Simulation summary

LAK predicts that an O vacancy in a stack of amorphous Al2O3 between Mo(110) electrodes (2.5 Å from the electrode's outer plane at interface 2, at a site bonded to 2 Al + 1 Mo, 8.9×10¹³ per cm²) (remark: one site in one model; not checked against measurements) has a defect formation energy for electrons exchanged with the electrode Fermi level, with respect to O₂ molecules of 5.62 eV, a scavenging energy for moving this site's O to an interstitial site inside the electrode (negative = favourable) of 4.94 eV and a ΔE for O transfer from this site to the nearest interface (negative = exothermic) of 1.79 eV.

transition-state theory on RPBE//r²SCAN+rVV10 predicts that the etch step (*N)Si(OH)3 + H2O(g) → *NH + Si(OH)4(g) (H2O breaking the last Si-N back bond; once the site has reacted with 2 H2O) on amorphous Si3N4 with 4.3 NH2 and 4.3 NH per nm² (at the Si that starts bonded to O at 1.62, O at 1.64, O at 1.64 and N at 1.75 Å, whose 1.75 Å bond breaks, 1.16 nm² cell) (remark: r2SCAN+rVV10 missed its lab check on barriers; its edge-sharing tetrahedra may be unusually reactive; one patch of a glass that a learned potential made; one site of one small amorphous model; the surface is metastable, as it has a lower form) has a log10 of the reaction rate per free site in s⁻¹ from the gas phase at 1 Torr and 25 °C of -24.7, a log10 of the reaction rate per free site in s⁻¹ from the gas phase at 1 Torr and 250 °C of -13.3 and a log10 of the reaction rate per free site in s⁻¹ from the gas phase at 1 Torr and 600 °C of -7.0.

HSE06 (relaxed in HSE06) gives F_O in low-density a-InGaZnO₄ (5.24 g/cm³) (at an O site originally bonded to Zn at 1.99 Å, Zn at 2.00 Å, In at 2.05 Å, In at 2.16 Å, Fermi level at the conduction band minimum, against ½F2 and ½O2) (remark: a learned potential made the glass; not checked against measurements; one site in one model) a defect formation energy, q = +1 of -0.44 eV.

r²SCAN+rVV10 predicts that wurtzite GaN with Mg on 4.17% of the cation sites and Si on 4.17% of the cation sites (stress-free, one quasi-random Ga44Mg2Si2N48 cell) has an ECN(N) of 3.9 and an average length of bonds to N of 1.934 Å.

HSE predicts that B2 ScCu (space group Pm-3m) (r2SCAN structure) has a Sharvin conductance per unit area through the (001) plane of 0.753 ×10¹⁵ S/m², a Sharvin conductance per unit area through the (110) plane of 0.841 ×10¹⁵ S/m² and a Sharvin conductance per unit area through the (111) plane of 0.874 ×10¹⁵ S/m².

HSE gives Kᵢ migration in 4H-silicon carbide (path: the lowest for long-range travel within one plane, charge +1) (remark: depends on the cell's size; not checked against measurements) a lowest principal value of the elastic dipole difference, saddle point minus orientation-averaged ground state (positive = expansive) of -5.1 eV, a middle principal value of the elastic dipole difference between the transition state and the orientational average of the ground state, positive for expansion of -4.2 eV and a largest eigenvalue of ΔP_ij = P_ij(saddle) − ⟨P_ij(ground state)⟩ averaged over orientations (positive for lattice expansion) of 10.9 eV.

r²SCAN+rVV10 gives a vacancy of O at the 180° domain wall on (010) in polar orthorhombic (Pca21) HfO2 (with the tetragonal pattern kept and the polar layers in register, charge +2, defect at (0.25, 0.75, 0.25) of the non-polar parent's cell, 3-fold O site, one defect per 106 Å² of wall) (remark: not checked against measurements; a lower form on the path isn't counted; uncorrected for its images' field, which can attract the wall) a defect binding energy at the domain wall, where positive values favour binding of 0.369 eV.

r²SCAN+rVV10 gives the reaction Si-O + HF → Si-F + H-O of one molecule with one Si-O bond in Si₄₄O₆₆ model of amorphous SiOₓ with x = 1.5 (at one 1.66 Å bond picked for a low transition state, with the attacked Si bonded to 3 O and 1 Si, and the leaving O to 2 Si at an angle of 121° to the bond) (remark: the glass is a bond-switching model; the highest of 2 saddles) a ZPE correction to the barrier measured from the separated reactants (free gas and empty glass) of -0.01 eV.